Computed values

At the HSE06 level, In<sub>3</sub>GaAl<sub>3</sub>N<sub>7</sub> (Cm) shows an average distance between In and its 4 nearest neighbours of 2.130 Å.